Simulation summary

Within RPBE on rescaled r2SCAN geometries, cleavage through a sheet of Co on Ru sites in the (0001) plane of Ru (elemental ruthenium) [P6₃/mmc] (Γ_Co = 5.26 nm⁻² (1 per 3 primitive 2D cells), cell charge q = 0, cleaved between atomic planes spaced by 2.13 Å) (remark: the same calculation in r2SCAN missed its lab check; may be of another magnetic state) is found to have a change in the relaxed work of separation per Co atom (its segregation energy from the crystal to the new surface, negative if it embrittles) of -0.29 eV and a relative change in the relaxed work of separation (from the pure crystal's) of -4.9 %.